DFT results

gaseous InO2, name: indium dioxide
functional: ωB97X-D3(BJ)
ZPE: 0.109 eV

gaseous SiEt2Cl, name: chlorodiethylsilicon
functional: ωB97X-D3(BJ)
ZPE: 3.645 eV

gaseous ZnEt2(AsH3)⁻, doublet, anion of: (arsine)diethylzinc
functional: ωB97X-D3(BJ)
remark: the ion is at best metastable
ZPE: 3.981 eV

gaseous WBr4⁺, doublet, cation of: tungsten tetrabromide
functional: ωB97X-D3(BJ)
ZPE: 0.103 eV
ω_min (harmonic): 41 cm-1
harmonic wavenumber of the highest-frequency mode: 346 cm-1

gaseous TeCl4, name: tellurium tetrachloride
functional: ωB97X-D3(BJ)
ZPE: 0.136 eV
ω_min (harmonic): 84 cm-1
harmonic wavenumber of the highest-frequency mode: 416 cm-1

gaseous InMe(iPr), name: isopropyl(methyl)indium
functional: ωB97X-D3(BJ)
ZPE: 3.469 eV

gaseous ZrFCl3⁺, doublet, cation of: trichlorofluorozirconium
functional: ωB97X-D3(BJ)
ZPE: 0.155 eV
ω_min (harmonic): 64 cm-1
harmonic wavenumber of the highest-frequency mode: 748 cm-1

gaseous ZrMe4⁻, doublet, anion of: tetramethylzirconium
functional: ωB97X-D3(BJ)
ZPE: 3.616 eV

gaseous HNiPr2⁺, doublet, cation of: diisopropylamine
functional: ωB97X-D3(BJ)
ZPE: 5.593 eV

gaseous Ta(NtBu)Cl⁻, doublet, anion of: (tert-butylimido)chlorotantalum
functional: ωB97X-D3(BJ)
ZPE: 3.455 eV

gaseous TeI3⁻, singlet, anion of: tellurium triiodide
functional: ωB97X-D3(BJ)
ZPE: 0.042 eV

gaseous n-C6H14⁺, doublet, cation of: hexane
functional: ωB97X-D3(BJ)
ZPE: 5.052 eV

gaseous InCl3(NMe3)⁻, doublet, anion of: trichloro(trimethylamine)indium
functional: ωB97X-D3(BJ)
ZPE: 3.443 eV

gaseous SeCl(NEtMe), name: chloro(ethylmethylamido)selenium
functional: ωB97X-D3(BJ)
ZPE: 3.080 eV

gaseous Ni(MeCp)(allyl)⁻, doublet, anion of: (allyl)(methylcyclopentadienyl)nickel
functional: ωB97X-D3(BJ)
ZPE: 4.836 eV

gaseous Sb(SiH3)2⁻, singlet, anion of: bis(silyl)antimony
functional: ωB97X-D3(BJ)
ZPE: 1.338 eV

gaseous AlMe(OH2)⁺, doublet, cation of: aqua(methyl)aluminium
functional: ωB97X-D3(BJ)
ZPE: 1.646 eV
ω_min (harmonic): 83 cm-1
harmonic wavenumber of the highest-frequency mode: 3826 cm-1

gaseous HfCp2H2, name: bis(cyclopentadienyl)dihydridohafnium
functional: ωB97X-D3(BJ)
ZPE: 4.993 eV

gaseous MoCl5(SMe)⁻, doublet, anion of: pentachloro(methanethiolato)molybdenum
functional: ωB97X-D3(BJ)
ZPE: 1.249 eV

gaseous WOF4(OMe2)⁻, doublet, anion of: (dimethyl ether)tetrafluorooxotungsten
functional: ωB97X-D3(BJ)
ZPE: 2.551 eV

gaseous ReO3F, name: fluorotrioxorhenium
functional: ωB97X-D3(BJ)
ZPE: 0.340 eV
ω_min (harmonic): 247 cm-1
harmonic wavenumber of the highest-frequency mode: 1112 cm-1

gaseous Ge(hmds)⁺, singlet, cation of: (bis(trimethylsilyl)amido)germanium
functional: ωB97X-D3(BJ)
ZPE: 6.253 eV

gaseous HfF(NMe2)2, name: bis(dimethylamido)fluorohafnium
functional: ωB97X-D3(BJ)
ZPE: 4.497 eV

gaseous AlMe(NiPr2)⁺, singlet, cation of: (diisopropylamido)(methyl)aluminium
functional: ωB97X-D3(BJ)
ZPE: 6.299 eV